Calculated properties

rev-vdW-DF2//r2SCAN+rVV10 run on initially pristine α-Al2O3(1-102) after substitution of 2 F for each of 8.2 O atoms per nm², reaction O(surface) + 2 HF(g) → 2 F(surface) + H2O(g), surface area of 1.22 nm² per cell (remark: not checked against measurements; a rebuilt layer, which a real surface needn't reach) finished: mean reaction energy (from zero up to this coverage) = -2.00 eV, mean reaction energy (from 6.6 per nm² up to this coverage) = -1.92 eV
RPBE//r2SCAN+rVV10 run on fluorinated m-ZrO2(001) (7.5 bridging F nm⁻²) after exchange of 0.9 O nm⁻² for 2 F apiece, reaction O(surface) + 2 HF(g) → 2 F(surface) + H2O(g), surface area of 1.07 nm² per cell (remark: not checked against measurements; a rebuilt layer, which a real surface needn't reach) finished: mean reaction energy (from zero up to this coverage) = -1.27 eV
r2SCAN+rVV10 run on initially bare Si0.5Ge0.5(100), with buckled dimers (p(2×2)), after adsorbing 1.6 O per nm², reaction H2O(g) → O(surface) + H2(g), 1.23 nm² cell (remark: this method missed its lab check on metals; a rebuilt layer, which a real surface needn't reach; one random arrangement of the alloy) finished: mean reaction energy (from zero up to this coverage) = -1.41 eV
r2SCAN+rVV10 run on initially bare (110)-oriented rutile GeO2 after a surface uptake of 0.9 × 10¹⁴ HF/cm², reaction HF(g) → HF(surface, split or whole), surface area of 1.07 nm² per cell (remark: not checked against measurements; sensitive to the slab's thickness) finished: mean reaction energy (from zero up to this coverage) = -1.94 eV
r2SCAN+rVV10 run on initially clean InP(110) after adsorption of 16.3 Br atoms per nm², reaction Br(g) → Br(surface), surface area of 1.47 nm² per cell (remark: this method missed its lab check on metals; a lower structure may exist; a rebuilt layer, which a real surface needn't reach) finished: mean reaction energy (from zero up to this coverage) = -2.47 eV
r2SCAN+rVV10 run on Si(111) bearing one F per top Si atom, following adsorption of 10.4 F per nm², reaction 1/2 F2(g) → F(surface), surface area of 1.15 nm² per cell (remark: this method missed its lab check on metals; a rebuilt layer, which a real surface needn't reach) finished: mean reaction energy (from zero up to this coverage) = -4.09 eV, mean reaction energy (from 6.9 per nm² up to this coverage) = -4.34 eV
rev-vdW-DF2//r2SCAN+rVV10 run on single-layer MoS2 with 5.7 adsorbed H atoms per nm², reaction H(g) → H(surface), surface area of 1.40 nm² per cell (remark: not checked against measurements; a rebuilt layer, which a real surface needn't reach; its electronic state is in doubt) finished: mean reaction energy (from zero up to this coverage) = -1.37 eV
HSE06//r2SCAN+rVV10 run on initially clean SrO-ended tetragonal SrTiO3(001) slab in which 2.5 O nm⁻² have each been replaced by 2 F, reaction O(surface) + 2 HF(g) → 2 F(surface) + H2O(g), surface area of 1.21 nm² per cell (remark: not checked against measurements) finished: mean reaction energy (from zero up to this coverage) = -2.51 eV, mean reaction energy (from 0.8 per nm² up to this coverage) = -2.46 eV